Within r²SCAN, the (113) surface of Fe8Co3Cu in P4/mmm is found to have a work function of 4.8 eV.
Within PBEsol, the tetragonal Rb2Zn2P2Cl (001) surface in I4/mmm is found to have a work function of 5.5 eV.
Experimentally, Pt2Si (I4/mmm) has a work function of 5.6 eV. the tetragonal diplatinum silicide (001) surface was studied in r²SCAN, where its work function equals 5.1 eV.
the orthorhombic Ta3Re (112) surface in Immm was studied in r²SCAN, where its work function equals 4.7 eV.